Computed values

optB88-vdW gives a neutral Sr vacancy in SrRuCuO5 (C2/c) (32-atom cell) an average DOS within approximately ±0.4 eV of the Fermi level of 0.606 states/eV per atom.

HSE12s gives Ge substituting for Al in V2Ir3Al (P4/mmm) (1 in 4) an average DOS within approximately ±0.4 eV of the Fermi level of 0.550 states/eV per atom.

r2SCAN+D3(BJ) gives rhombohedral Al2Mo4W intermetallic (#160) an average DOS within approximately ±0.4 eV of the Fermi level of 0.761 states/eV per atom and a formation energy referenced to the R-3m phases of Al2W5 and Al2Mo5 of -18.42 meV atom⁻¹.

HSE12 predicts that the neutral S vacancy in hexagonal zirconium sulfide (Zr2S) (#194) (supercell of 24 atoms) has an average DOS within approximately ±0.4 eV of the Fermi level of 0.358 states/eV per atom.

BEEF-vdW gives Zr substituting for V in VIr3 (Pm-3m) (12.5% Zr) an average DOS within approximately ±0.4 eV of the Fermi level of 0.659 states/eV per atom.

DFT (PBEsol) gives a neutral Te vacancy in Sr4SbTe3 (Pm-3m) (32-atom cell) an average DOS within approximately ±0.4 eV of the Fermi level of 0.423 states/eV per atom.

DFT (r2SCAN) predicts that monoclinic AuInBi intermetallic (#12) has an average DOS within approximately ±0.4 eV of the Fermi level of 0.348 states/eV per atom, a VRH shear modulus G of 10.90 GPa, a modulus of elasticity (Hill average) of 30.59 GPa, a νH of 0.403, a polycrystalline longitudinal sound velocity of 2.486 km/s and an aggregate shear-wave velocity VS of 1.000 km/s.

DFT (r2SCAN) gives Pt-site Ni (site 2 of 4) in trigonal CaY3Pt8 intermetallic (#156) (substitution level 1/24) an average DOS within approximately ±0.4 eV of the Fermi level of 0.602 states/eV per atom.

optPBE-vdW predicts that Se-site Br in a sheet of Pd2Te2SeS (substitution level 1/4) has an average DOS within approximately ±0.4 eV of the Fermi level of 0.475 states/eV per atom.

r2SCAN+rVV10 predicts that Nb substituting for Ge in Mn2CoGe (F-43m) (1 in 8) has an average DOS within approximately ±0.4 eV of the Fermi level of 0.562 states/eV per atom, a spin polarization P close to the Fermi level of -37.19 %, a M_tot per cell of 66 μ_B and a highest spin magnetic moment among all atomic sites of 3.756 μ_B.

DFT (PBEsol) gives tetragonal titanium molybdenum tungsten phosphide (Ti4MoWP4) (#83) an average DOS within approximately ±0.4 eV of the Fermi level of 0.595 states/eV per atom, a VRH shear modulus G of 111.8 GPa, a modulus of elasticity (Hill average) of 281.6 GPa, a highest Gamma-point phonon wavenumber of the calculated cell of 402.9 cm^-1, a formation energy referenced to the P4/mbm phases of Ti2WP2 and Ti2MoP2 of -0.894 meV atom⁻¹ and a νH of 0.260.

TM predicts that the neutral Au vacancy (next to 8 Au, 2 Mg and 2 Zr) in monoclinic MgZrAu6 intermetallic (#12) (supercell of 32 atoms) has an average DOS within approximately ±0.4 eV of the Fermi level of 0.394 states/eV per atom.

rev-vdW-DF2 gives tetragonal Ru2Al3 intermetallic (#139) an average DOS within approximately ±0.4 eV of the Fermi level of 0.331 states/eV per atom.

DFT (PBEsol) predicts that the neutral Gd vacancy in tetragonal gadolinium tin oxide (GdSnO) (#129) (supercell of 24 atoms) (remark: doubtful) has an average DOS within approximately ±0.4 eV of the Fermi level of 0.325 states/eV per atom.

DFT (LDA) gives ThOsSi3 (I4mm) an average DOS within approximately ±0.4 eV of the Fermi level of 0.382 states/eV per atom.

DFT (PBEsol) gives Zn-site Mg (11-fold site) in hexagonal LaPt4Zn6 intermetallic (#187) (substitution level 1/18) an average DOS within approximately ±0.4 eV of the Fermi level of 0.363 states/eV per atom.